According to r2SCAN, the (201̄) facet of Bi₂P₄O₁₃ (C2/c, no. 15) (O-terminated, with O and 2 O beneath) has a γ_surf of 0.66 J m-2.
According to r2SCAN+rVV10, the (010) surface of Ba8AgN2 (C2/m) (ending in 2 Ba over Ba4AgN2) has a γ_surf of 0.25 J m-2.
According to r2SCAN+rVV10, the (001) surface of C8H18Cu3N12O6S2 (P-1) (ending in H over H, H, C and N) has a γ_surf of 0.11 J m-2.
According to r2SCAN, the (111) facet of Heusler Co₂TiGe (terminated by a half-occupied layer of Ti, with Co beneath) has a γ_surf of 2.80 J m-2.